DFT results

GaSb (F-43m) with Ge on 6.25% of the Ga sites (1.1×10²¹ cm⁻³), periodic array of neutral dopants, at the undoped r2SCAN+rVV10 lattice, no spin-orbit coupling by TASK on r2SCAN geometries (remark: the same calculation in HSE06 missed its lab check; the sampled k-points may miss some valleys) => optical band gap widening (undoped host, same electron concentration, jellium background) 0.744 eV, electron effective mass from the plasma frequency (undoped host in jellium, same n) 0.202 m_0, bare plasma energy of the jellium-doped host at the same electron density 2.74 eV
Sb-site-doped GaSb (F-43m) with 2.7×10²⁰ S atoms per cm³ (1.56% of that sublattice), neutral dopants in a periodic supercell, lattice constants fixed at the undoped r2SCAN+rVV10 values, without SOC by TASK on r2SCAN geometries (remark: the same calculation in HSE06 missed its lab check) => absorption-edge blueshift of the pristine host in the rigid-band approximation (RBA) at equivalent electron doping 0.464 eV, electron effective mass from the plasma frequency (undoped host, rigid bands, same n) 0.160 m_0, bare plasma frequency ω_p of the pristine host under rigid-band n-type doping to the same carrier density 1.54 eV
ZnSe (F-43m) with I on 6.25% of the Se sites (1.4×10²¹ cm⁻³), periodic array of neutral dopants, at the undoped r2SCAN lattice, no spin-orbit coupling by r²SCAN (remark: the same calculation in HSE06 missed its lab check) => absorption-edge blueshift of the pristine host in the rigid-band approximation (RBA) at equivalent electron doping 1.477 eV, electron effective mass from the plasma frequency (undoped host, rigid bands, same n) 0.409 m_0, bare plasma frequency ω_p of the pristine host under rigid-band n-type doping to the same carrier density 2.15 eV
H-doped MgZnO2 (Pmc2₁), 6.25% H_O, 2.6×10²¹ cm⁻³, ordered alloy, periodic array of neutral dopants, site beside 2 Mg and 2 Zn, at the undoped r2SCAN lattice, site symmetry m, no spin-orbit coupling by LAK on r2SCAN geometries (remark: the same calculation in HSE06 missed its lab check; another form is close in energy, and other methods may prefer it) => absorption-edge blueshift of the pristine host in the rigid-band approximation (RBA) at equivalent electron doping 1.577 eV, electron effective mass from the plasma frequency (undoped host, rigid bands, same n) 0.596 m_0, bare plasma frequency ω_p of the pristine host under rigid-band n-type doping to the same carrier density 2.47 eV
I-substituted 2H-MoTe2 (P63/mmc, 2.08% of Te replaced, N_I = 5.4×10²⁰ cm⁻³), layered bulk, neutral dopants in a periodic supercell, undoped r2SCAN+rVV10 lattice parameters, without SOC by TASK on r2SCAN+rVV10 geometries (remark: the same calculation in HSE06 missed its lab check) => absorption-edge blueshift of the pristine host in the rigid-band approximation (RBA) at equivalent electron doping 0.075 eV, electron effective mass from the plasma frequency (undoped host, rigid bands, same n) 0.726 m_0, bare plasma frequency ω_p of the pristine host under rigid-band n-type doping to the same carrier density 1.01 eV
Te-site-doped CdTe (F-43m) with 4.5×10²⁰ I atoms per cm³ (3.12% of that sublattice), neutral dopants in a periodic supercell, lattice constants fixed at the undoped r2SCAN+rVV10 values, without SOC by r²SCAN (remark: the same calculation in HSE06 missed its lab check) => absorption-edge blueshift of the pristine host in the rigid-band approximation (RBA) at equivalent electron doping 1.109 eV, electron effective mass from the plasma frequency (undoped host, rigid bands, same n) 0.360 m_0, bare plasma frequency ω_p of the pristine host under rigid-band n-type doping to the same carrier density 1.31 eV
γ-InSe (R3m) with 3.12 at.% of the In sublattice occupied by Si (5.3×10^20 cm^-3), no SOC, bulk layered, periodic neutral dopants at the undoped r2SCAN+rVV10 lattice constants, 3m site beside 3 Se and 1 In, upper half of the layer in z by LAK on r2SCAN+rVV10 geometries (remark: the same calculation in HSE06 missed its lab check; another form is close in energy, and other methods may prefer it) => absorption-edge blueshift of the pristine host in the rigid-band approximation (RBA) at equivalent electron doping 0.749 eV, electron effective mass from the plasma frequency (undoped host, rigid bands, same n) 0.353 m_0, bare plasma frequency ω_p of the pristine host under rigid-band n-type doping to the same carrier density 1.44 eV
Ga-site-doped GaSb (F-43m) with 5.5×10²⁰ Ca atoms per cm³ (3.12% of that sublattice), neutral dopant superlattice, lattice fixed at the undoped r2SCAN+rVV10 value, 3m site, without SOC by r²SCAN (remark: the same calculation in HSE06 missed its lab check; another form is close in energy, and other methods may prefer it) => BM shift (undoped host, RBA, same hole density p) 0.487 eV, rigid-band m*_opt of the dopant-free host at matched hole concentration 0.320 m_0, unscreened plasma energy E_p for an equal density of holes in the frozen band structure of the undoped crystal 1.54 eV
Zn-site-doped ZnTe (F-43m) with 2.8×10²⁰ Li atoms per cm³ (1.56% of that sublattice), neutral dopants in a periodic supercell, lattice constants fixed at the undoped r2SCAN+rVV10 values, without SOC by TASK on r2SCAN geometries (remark: the same calculation in HSE06 missed its lab check) => blue shift of the absorption edge 0.198 eV, optical effective mass of the valence-band holes 0.525 m_0, unscreened plasma frequency 0.855 eV
Se-doped In2O3 (Ia-3, 9.5×10²⁰ cm⁻³, 3.12% of In sites substituted), periodic supercell, dopant charge state q = 0, site next to 6 O, undoped r2SCAN cell parameters, site point group 1, SOC not included by LAK on r2SCAN geometries (remark: the same calculation in HSE06 missed its lab check; another form is close in energy, and other methods may prefer it) => absorption-edge blueshift of the pristine host in the rigid-band approximation (RBA) at equivalent electron doping 1.184 eV, electron effective mass from the plasma frequency (undoped host, rigid bands, same n) 0.392 m_0, bare plasma frequency ω_p of the pristine host under rigid-band n-type doping to the same carrier density 1.83 eV
wurtzite CdSe (P6₃mc) containing 1.1×10²¹ cm⁻³ of I on the Se site (6.25% substitution), neutral dopants in a periodic supercell, lattice constants fixed at the undoped r2SCAN+rVV10 values, without SOC by r²SCAN (remark: the same calculation in HSE06 missed its lab check) => absorption-edge blueshift of the pristine host in the rigid-band approximation (RBA) at equivalent electron doping 1.556 eV, electron effective mass from the plasma frequency (undoped host, rigid bands, same n) 0.470 m_0, bare plasma frequency ω_p of the pristine host under rigid-band n-type doping to the same carrier density 1.80 eV
Cd-site-doped CdTe (F-43m) with 4.5×10²⁰ Al atoms per cm³ (3.12% of that sublattice), neutral dopants in a periodic supercell, lattice constants fixed at the undoped r2SCAN+rVV10 values, without SOC by TASK on r2SCAN geometries (remark: the same calculation in HSE06 missed its lab check) => absorption-edge blueshift of the pristine host in the rigid-band approximation (RBA) at equivalent electron doping 0.989 eV, electron effective mass from the plasma frequency (undoped host, rigid bands, same n) 0.396 m_0, bare plasma frequency ω_p of the pristine host under rigid-band n-type doping to the same carrier density 1.25 eV